- LiSr$_3$CeMgCd$_4$As$_7$ (space group R3m): PBEsol formation energy -0.80 eV per atom
- Ag$_4$Au$_3$Cd$_4$ (space group Immm): r2SCAN formation energy -0.13 eV per atom
- LuSc$_5$Au$_6$Sb$_8$ (space group P1): r²SCAN+rVV10 formation energy -0.71 eV per atom
- K$_2$HfSi$_3$O$_9$·H$_2$O (space group P2$_1$2$_1$2$_1$): r2SCAN formation energy -2.75 eV per atom
- BaMg$_3$AgIn (space group P$\bar{6}$m2): r2SCAN formation energy -0.23 eV per atom
- ordered BeTe$_{0.8}$Se$_{0.2}$ (space group I$\bar{4}$m2): r²SCAN+rVV10 formation energy -0.53 eV per atom
- TiNb$_2$WO$_8$ (space group C2/m): optB86b-vdW formation energy -2.64 eV per atom
- TiO2 (space group C2/m): r2SCAN formation energy -3.27 eV per atom; vs lab value: TiO2 (phase not stated): formation enthalpy -944.7 kJ/mol (298 K)
- LiMgPtSn (space group F$\bar{4}$3m): r2SCAN formation energy -0.71 eV per atom
- BeAl$_2$HfN$_4$ (space group Pc): r2SCAN formation energy -1.50 eV per atom
- AgCuSb$_2$Se$_4$ (space group P2$_1$/c): r2SCAN formation energy -0.23 eV per atom
- HgGeF$_6$ (space group P4$_2$/m): r2SCAN formation energy -2.24 eV per atom
- B4As3P (space group P-43m): r2SCAN formation energy -0.19 eV per atom
- Ag$_2$MnTeO$_6$ (space group P$\bar{3}$1c): r2SCAN formation energy -1.11 eV per atom
- TiNb$_3$ (space group R$\bar{3}$m): r2SCAN formation energy 0.02 eV per atom
- Na$_3$GaP$_2$ (space group Ibam): r²SCAN+rVV10 formation energy -0.53 eV per atom
- KGaAl$_2$SnP$_4$ (space group P3m1): r²SCAN+rVV10 formation energy -0.56 eV per atom
- tetragonal platinum(II) sulfide: HSE06 formation energy -0.62 eV per atom; vs lab value: formation enthalpy -81.6 kJ/mol (cooperite)
- BaTa$_2$O$_6$ (barium metatantalate) (space group P$\bar{3}$1m): r²SCANh formation energy -3.28 eV per atom
- ThMgNi$_4$ (space group F$\bar{4}$3m): r2SCAN formation energy -0.35 eV per atom
- RuOsBe2Ge2 (space group P4mm): r2SCAN formation energy -0.26 eV per atom
- NaIrO2 (space group R-3m): r2SCAN formation energy -1.15 eV per atom
- PtSn$_3$S$_8$ (space group P$\bar{3}$m1): optB88-vdW formation energy -0.45 eV per atom
- Mg16Cr3S19 (space group R3): r2SCAN formation energy -1.54 eV per atom
- Cs$_2$TlGe$_3$F$_9$ (space group P1): r2SCAN formation energy -2.46 eV per atom
- La2CuAlO6 (space group R-3): r²SCANh formation energy -2.92 eV per atom
- ZrF2 (space group P63/mmc): r²SCAN+rVV10 formation energy -3.16 eV per atom
- Ni$_2$GaAs (space group Pmn2$_1$): PBEsol formation energy -0.38 eV per atom
- TiNbAlB6 (space group P-6m2): r2SCAN formation energy -0.63 eV per atom
- KBaBiHgO6 (space group I-4m2): r2SCAN formation energy -1.20 eV per atom
- PoO$_2$ (polonium dioxide) (space group P4$_2$/mmc): r2SCAN formation energy -0.66 eV per atom; vs lab value: PoO2 (Fm-3m): formation enthalpy -60 kcal/mol (298 K)
- (NF$_3$)(CF$_4$) (space group Pc): r²SCAN+rVV10 formation energy -1.38 eV per atom